First-principles data

| Formula | Space group | lab value | Method | Result |
|---|---|---|---|---|
| CuFeSe2 | P-42m | - | r2SCAN meta-GGA | in-plane (ab) electron effective mass 2.4 m_e; c-axis electron effective mass 8.1 m_e |
| YZr5Si5O20(PO4) | C222 | - | r2SCAN meta-GGA | electron effective mass me* along the a direction 4.9 m_e; conduction-band effective mass along b 6.1 m_e |
| Sr2TiO(PO4)2 | Cc | - | r2SCAN meta-GGA | conduction-band effective mass along the [101] axis 1.4 m_e; electron effective mass along a direction 5° from [10−1] 8.5 m_e |
| KLiPbSe2 | C2/m | - | r2SCAN+rVV10 | conduction-band effective mass along b 0.19 m_e; electron effective mass at 12° from the c axis 0.34 m_e; electron effective mass at 12° from the normal to the bc plane 0.64 m_e |
| C4H2O4N2 | P21/c | - | r2SCAN+rVV10 | electron mass 4° off the a-axis 0.89 m_e; conduction-band effective mass along b 4.1 m_e; conduction-band effective mass at 4° from the normal to the (001) plane 12 m_e |
| Nb2SiSe4 | P21/c | - | r2SCAN+rVV10 | electron effective mass me* along the a direction 0.33 m_e; conduction-band effective mass along b 0.55 m_e; effective mass of electrons along the ab-plane normal 1.9 m_e |
| U2TaS6 | P21/c | - | r2SCAN meta-GGA | conduction-band effective mass along b 1.8 m_e; electron effective mass at 5° from the c axis 6.1 m_e; electron effective mass at 5° from the normal to the bc plane 15 m_e |
| LiP | P212121 | - | r2SCAN meta-GGA | electron effective mass me* along the a direction 0.51 m_e; conduction-band effective mass along b 0.72 m_e; c-axis electron effective mass 1.2 m_e |
| β-HgI2 | - | HgI2 (phase not stated): electron mass = 0.39 m_e (along c, polaron mass, at 5 K or lower, cyclotron resonance), electron mass = 0.36 m_e (in the basal plane, polaron mass, at 5 K or lower, cyclotron resonance) | r2SCAN+rVV10 | c-axis electron effective mass 0.51 m_e; conduction-band effective mass along b 1.1 m_e; electron effective mass me* along the a direction 1.2 m_e |
| Pb2MgSnCl8 | P2/m | - | r2SCAN+rVV10 | electron effective mass along a direction 8° from [10−1] 0.50 m_e; conduction-band effective mass along b 0.88 m_e; electron effective mass along a direction 10° from [101] 5.6 m_e |
| C12H17NO2S4 | P-1 | - | r2SCAN+rVV10 | electron effective mass along a direction 20° from [101] 2.4 m_e; electron effective mass along a direction 13° from [1−1−1] 4.7 m_e; electron effective mass along a direction 20° from [110] 12 m_e |
| Hg2TcCl8 | C2/m | - | r2SCAN+rVV10 | conduction-band effective mass along b 8.2 m_e; electron effective mass at 12° from the c axis 24 m_e |
| Mg3FeO4 | C2/m | - | r2SCAN+U | conduction-band effective mass along b 0.39 m_e; electron effective mass along a direction 4° from [10−1] 0.40 m_e; conduction-band effective mass at 31° from the normal to the (001) plane 0.47 m_e |
| C6H8AgBF4N4 | P-1 | - | r2SCAN+rVV10 | electron effective mass at 18° from the normal to the bc plane 1.3 m_e; effective mass of electrons at an angle of 18° to the crystallographic b axis 2.0 m_e |
| C6H14CuN4O12 | P-1 | - | r2SCAN+rVV10 | effective mass of electrons (7° from the normal to the a–c plane) 34 m_e |
| ordered RbNa0.5Li0.5Te | Ibam | - | r2SCAN+rVV10 | conduction-band effective mass along b 0.24 m_e; electron effective mass me* along the a direction 0.26 m_e; c-axis electron effective mass 0.27 m_e |
| BaCa2PtO5 | Immm | - | r2SCAN meta-GGA | electron effective mass me* along the a direction 0.12 m_e; c-axis electron effective mass 3.6 m_e; conduction-band effective mass along b 4.9 m_e |
| Cs2ThPu3O12 | C2/m | - | r2SCAN meta-GGA | conduction-band effective mass along b 2.5 m_e; conduction-band effective mass at 3° from the normal to the (001) plane 4.6 m_e; electron mass 3° off the a-axis 33 m_e |
| AgCuZrSe3 | P21/m | - | r2SCAN meta-GGA | conduction-band effective mass along b 0.41 m_e; electron effective mass at 6° from the normal to the bc plane 0.70 m_e; electron effective mass at 6° from the c axis 4.1 m_e |
| C16H12N2O5Pb | C2/c | - | r2SCAN+rVV10 | electron effective mass at 10° from the c axis 1.1 m_e; electron effective mass at 10° from the normal to the bc plane 8.0 m_e |
| Lu2O2(CO3) | Cmcm | - | r2SCAN meta-GGA | electron effective mass me* along the a direction 1.1 m_e; conduction-band effective mass along b 1.1 m_e; c-axis electron effective mass 2.0 m_e |
| PdSeF6 | R-3 | - | r2SCAN meta-GGA | in-plane (ab) electron effective mass 5.8 m_e; c-axis electron effective mass 16 m_e |
| NdBi2O4Br | P4/mmm | - | r2SCAN meta-GGA | in-plane (ab) electron effective mass 0.22 m_e; c-axis electron effective mass 0.56 m_e |
| Na3Y2PuO6 | C2/m | - | r2SCAN meta-GGA | conduction-band effective mass along b 29 m_e |